| Formula | Symmetry | Method | Fractional contribution of intermode tunnelling to κ_ph at T = 300 K from the phonon Boltzmann equation in r2SCAN [%] | r2SCAN Boltzmann-transport lattice thermal conductivity anisotropy (highest/lowest direction) at 300 K | Worst-direction phonon thermal conductivity k_ph at 300 K (Boltzmann transport, r2SCAN) [W m-1 K-1] | r2SCAN BTE mode-averaged phonon linewidth normalized by frequency at 300 K [%] | Mean phonon thermal conductivity at 300 K calculated with the r2SCAN functional [W m-1 K-1] |
|---|---|---|---|---|---|---|---|
| O13Pb4RhSb3 | R3m, #160 | Boltzmann equation in r²SCAN | 32.67 | 1.03 | 1.45 | 3.62 | 1.48 |